Simulation summary

Compound & Symmetry & Case & Functional & Energy released on reaction with solid S (RPA) [eV per S atom] \\
\hline
hexagonal Pd2Ge & P-62m & reaction: uptake_S & the RPA on a reaction (on r²SCAN's orbitals) & 0.30 \\